r2SCAN+rVV10 run on Zr3TeCl7 (P3m1) finished: band center ε_3p − E_VBM of occupied Cl states = -4.69 eV
r2SCAN meta-GGA run on La2YMg (P4mm) finished: magnetic moment per atom = 0.00 μB/atom
r2SCAN meta-GGA run on V2CoIr (#123) finished: stiffness coefficient c11 = 294 GPa, stiffness coefficient c12 = 189 GPa, stiffness coefficient c13 = 224 GPa, stiffness coefficient c33 = 361 GPa, stiffness coefficient c44 = 135 GPa, stiffness coefficient c66 = 114 GPa
r2SCAN meta-GGA run on Ba2Ag5Ga4 (#12) finished: 4p orbital population per Ga atom (occupied states) = 2.7, occupied Ga 4p band centre relative to EF = -2.94 eV
r2SCAN+rVV10 run on Ga2GeTe (#122) finished: m*_DOS (electrons) = 0.053 m_0, 300 K effective density of conduction-band states NC = 3.1e+17 cm⁻³, energy separation to the next conduction band = 0.41 eV, effective mass of a hole (m*h) = 0.31 m_0, valence-band density-of-states effective mass = 0.84 m_0, VB effective density of states at 300 K = 1.9e+19 cm⁻³
r2SCAN+rVV10 run on C3H12BN (#14) finished: electron effective mass = 2.00 m_0
r2SCAN+rVV10 run on HgNpSnBr6 (#149) finished: VB effective density of states at 300 K = 1.5e+19 cm⁻³, valence-band separation Ev1 − Ev2 within the VBM spin channel = 1.21 eV, splitting between the highest spin-up and highest spin-down valence states = 0.21 eV
r2SCAN+rVV10 run on Y5Au2Te2 (#64) finished: density of states at the Fermi level with spin-orbit coupling = 0.70 per eV per atom
r2SCAN meta-GGA run on Y2Rh2Si (C2/c) finished: optical dielectric constant (real part, 633 nm) = 0.64, imaginary permittivity ε″ at 633 nm = 16
r2SCAN+rVV10 run on ScSnTe (#129) finished: computed energy band gap = 0.00 eV
r2SCAN+rVV10 run on Rb2PtCl4 (#123) finished: m*_DOS (electrons) = 1.5 m_0, 300 K effective density of conduction-band states NC = 4.4e+19 cm⁻³, energy separation to the next conduction band = 3.27 eV, effective mass of a hole (m*h) = 9.3 m_0, valence-band density-of-states effective mass = 15 m_0, VB effective density of states at 300 K = 1.4e+21 cm⁻³
r2SCAN+U run on MgMn2(PO4)2F2 (#1) finished: VB effective density of states at 300 K = 1.3e+20 cm⁻³, valence-band separation Ev1 − Ev2 within the VBM spin channel = 0.51 eV, splitting between the highest spin-up and highest spin-down valence states = 0.86 eV
r2SCAN+rVV10 run on KNa3Cl4 (#65) finished: computed energy band gap = 5.74 eV
r2SCAN meta-GGA run on ScAl2Sn (#139), 119Sn Mössbauer spectroscopy finished: Sn isomer shift relative to CaSnO3 or SnO2 = 2.16 mm/s, Sn Mössbauer ΔEQ = -1.96 mm/s, tin electric field gradient (Vzz) = 23.7 ×10²¹ V/m², EFG asymmetry (Sn) = 0.00
r2SCAN+U run on LiMnCrO4 (#74) finished: lithium electric field gradient (Vzz) = 0.029 ×10²¹ V/m², EFG asymmetry (Li) = 0.52, Li NQCC (absolute value) = 0.028 MHz, highest nuclear quadrupole resonance frequency of lithium = 0.014 MHz, manganese electric field gradient (Vzz) = -2.96 ×10²¹ V/m², EFG asymmetry (Mn) = 0.62
r2SCAN+rVV10 run on RaGa2Br8 (C2/m) finished: Bader volume averaged over Ra sites = 33.7 Å^3, Bader volume averaged over Ga sites = 12.4 Å^3, Bader volume averaged over Br sites = 38.9 Å^3
r2SCAN meta-GGA run on AgBiGe2S6 (#15) finished: energy above hull (E_hull) = 53 meV/atom, E_coh = 3.39 eV per atom, crystal density = 4.59 g cm⁻³, formation energy with SOC = -0.290 eV per atom
r2SCAN meta-GGA run on CaYIrAg (#99) finished: Ca 3d projected DOS at the Fermi level (states/eV per Ca atom) = 0.35, Y 4d projected DOS at the Fermi level (states/eV per Y atom) = 0.57, Ir 5d projected DOS at the Fermi level (states/eV per Ir atom) = 0.44, Ag 4d projected DOS at the Fermi level (states/eV per Ag atom) = 0.032
r2SCAN+rVV10 run on Tl8HgO4 (#12) finished: interband absorption onset energy = 0.64 eV, solar absorptance αs (opaque) = 67 %, VLT (10 nm film) = 47 %, width of the hyperbolic frequency range = 0.00 eV, absorptive part ε2 of the interband dielectric function averaged from 800 to 2500 nm = 4.8
r2SCAN+U run on NaFeF3 (#63) finished: magnetic moment per atom = 0.00 μB/atom
r2SCAN+rVV10 run on C6H5ClN2O2 (#2) finished: chlorine electric field gradient (Vzz) = 34.8 ×10²¹ V/m², EFG asymmetry (Cl) = 0.18, Cl NQCC (absolute value) = 68.8 MHz, highest nuclear quadrupole resonance frequency of chlorine = 34.6 MHz
r2SCAN meta-GGA run on Hf2MnSi2 (P4/mbm) finished: Hf 5d projected DOS at the Fermi level (states/eV per Hf atom) = 0.54, Mn 3d projected DOS at the Fermi level (states/eV per Mn atom) = 0.68, Si 3p projected DOS at the Fermi level (states/eV per Si atom) = 0.084
r2SCAN meta-GGA run on K2TcO2F4 (C2/m) finished: 2p orbital population per F atom (occupied states) = 5.6, band center ε_2p − E_VBM of occupied F states = -3.61 eV
r2SCAN meta-GGA run on HfMnAl (#38) finished: Hf 5d projected DOS at the Fermi level (states/eV per Hf atom) = 0.77, Mn 3d projected DOS at the Fermi level (states/eV per Mn atom) = 0.64, Al 3p projected DOS at the Fermi level (states/eV per Al atom) = 0.20